Calculated properties

Task: estimate the r2SCAN+U result for CaSmCuO3Cl (P4/nmm).
Answer: chlorine 3p occupation number per atom 5.7 and occupied Cl 3p band center relative to the valence band maximum -3.03 eV